Computed values

## transition state of the gas-phase oxidative addition RhCp + H2S → RhHCp(SH), reaction path with spin multiplicity 1
ωB97X-D3(BJ) results
remark: spin-contaminated
S-H distance (breaking bond): 1.38 Å
S-H Mayer bond order (breaking bond): 0.85
Rh-S distance (forming bond): 2.39 Å
Rh-S Mayer bond order (forming bond): 0.56
Rh-H distance (forming bond): 2.13 Å
Rh-H Mayer bond order (forming bond): 0.11